Crystal & Symmetry & Case & Method & Remark & Surface energy [J m-2] \\
\hline
YMgGe (001) surface & I4/mmm & 7.6 Å thick layer & HSE06 hybrid DFT & doubtful: it includes the strain energy of another functional's geometry & 0.91 \\
In8Co (10-10) surface & P-62m & 13.5 Å thick layer & DFT (PBEsol) & - & 0.57 \\
Cu4Sc3Si2 (10-10) surface & P-62m & 5.5 Å thick layer & MACE-MPA-0 (machine-learned potential) & - & 1.66 \\
SnZrO4 (010) surface & C2/c & 10.6 Å thick layer & HSE06 hybrid DFT & - & 0.72 \\
Pb2SnSTe2 & P-3m1 & (11-20) surface, 4.4 Å film & vdW-DF2 & doubtful: it includes the strain energy of another functional's geometry & 0.23 \\
Zn3Cd2Se5 (11-20) surface & R3m & 6.1 Å thick layer & r2SCAN meta-GGA & - & 0.39 \\
strontium metatantalate (SrTa2O6) & P-31m & (11-20) slab, 5.3 Å thick layer & r2SCAN+D3(BJ)-ATM & - & 0.96 \\
Sn2AuCo3 (10-10) surface & P-3m1 & 14.9 Å thick layer & DFT (PBEsol) & - & 1.48 \\
Pd2YbSi (010) surface & Pnma & 3.4 Å thick layer & optPBE-vdW & doubtful: it includes the strain energy of another functional's geometry & 1.51 \\
K2AgAuS2 & C2/m & (010) surface, 12.6 Å film & PET-MAD-S 1.6 (machine-learned potential) & - & 0.20 \\
ZnIr3V2 (101) surface & P4/mmm & 10.7 Å thick layer & OFR2 & doubtful: it includes the strain energy of another functional's geometry & 2.64 \\
InNiY (10-10) surface & P-62m & 12.7 Å thick layer & r2SCAN meta-GGA & - & 1.50 \\
Al4GaPAs4 (010) surface & Cm & 6.0 Å thick layer & PET-OMAD-S (machine-learned potential) & - & 0.83 \\
Au4BaAs2 (010) surface & C2/m & 13.2 Å thick layer & HSE06 hybrid DFT & doubtful: it includes the strain energy of another functional's geometry & 0.60 \\
Cr3CN (110) surface & Cmcm & 10.5 Å thick layer & HSE06 hybrid DFT & doubtful: it includes the strain energy of another functional's geometry & 2.59 \\
Cu2LaF6 (010) surface & C2/m & 8.1 Å thick layer & HISS & doubtful: it includes the strain energy of another functional's geometry & 0.16 \\
C54 titanium disilicide (110) surface & Fddd & 8.2 Å thick layer & r2SCAN meta-GGA & - & 2.30 \\
SnGeO4 & Pmmm & (100) surface, 7.6 Å film & PBEsol+D3(BJ) & doubtful: it includes the strain energy of another functional's geometry & 2.19 \\
TaSe4 (110) surface & P4/mcc & 16.7 Å thick layer & r2SCAN meta-GGA & - & 0.08 \\
Mg2SrAs2 (11-20) surface & P-3m1 & 4.4 Å thick layer & HSE06 hybrid DFT & - & 0.75 \\
Mo2WO6 (100) surface & P42/mnm & 7.4 Å thick layer & r2SCAN meta-GGA & - & 1.60 \\
CdAl4As4Se & R3m & (11-20) surface, 4.0 Å film & N12-SX & doubtful: it includes the strain energy of another functional's geometry & 0.55 \\
Ca4Ag2InGa & R-3m & (11-20) surface, 10.4 Å film & r2SCAN+SOC & doubtful: it includes the strain energy of another functional's geometry & 0.68 \\
Cu3CoSc4 (110) surface & P4/mmm & 4.5 Å thick layer & HISS & doubtful: it includes the strain energy of another functional's geometry & 1.47 \\
InAuCo (11-20) surface & P3m1 & 4.4 Å thick layer & HSEsol & doubtful: it includes the strain energy of another functional's geometry & 0.84 \\
Rh2Ta (001) surface & I41/amd & 6.0 Å thick layer & r2SCAN meta-GGA & - & 2.85 \\
Ba2Sc2Sb2P & I4/mmm & (100) surface, 9.8 Å film & DFT (PBEsol) & - & 0.67 \\
Hf3Si (111) surface & Pm-3m & 9.7 Å thick layer & GAM & doubtful: it includes the strain energy of another functional's geometry & 2.03 \\
RuWO5 & Pmma & (110) surface, 6.7 Å film & N12 & doubtful: it includes the strain energy of another functional's geometry & 1.54 \\
Cd2KCsP2 (11-20) surface & P-3m1 & 8.8 Å thick layer & DFT (PBEsol) & - & 0.46 \\
hexagonal Laves phase Ir2Mg (10-10) surface & - & 8.9 Å thick layer & r2SCAN+SOC & doubtful: it includes the strain energy of another functional's geometry & 1.96 \\
Ga3RhY3Si2 (10-10) surface & P-62m & 11.8 Å thick layer & r2SCAN meta-GGA & - & 1.24 \\